Calculated properties

At the DFT (r2SCAN) level, an O atom (bonded to 3 Ga; 3.07 Å from the defect) at interstitial H (charge +1; as a hydroxyl; nearest metals Ga at 2.4 Å, Ga at 2.4 Å, Ga at 2.6 Å, Zn at 2.7 Å and Zn at 3.1 Å) in a-GaZnO (Ga:Zn = 5:1) (remark: such values missed their lab check; a learned potential made the glass) shows an electric quadrupole coupling constant C_Q of the O-17 nucleus of 5.76 MHz and an EFG asymmetry parameter η of 0.26.
According to LAK on r2SCAN geometries, an O atom (bonded to 3 Ga; 3.09 Å from the defect) at an O vacancy (charge +2; the missing O was bonded to 3 Ga; nearest metals Ga at 2.1 Å, Ga at 2.5 Å, Ga at 2.8 Å, Ga at 3.1 Å and Ga at 3.2 Å) in a-InGaO (In:Ga = 1:5) (remark: such values missed their lab check; a learned potential made the glass) has an electric quadrupole coupling constant C_Q of the O-17 nucleus of 3.89 MHz.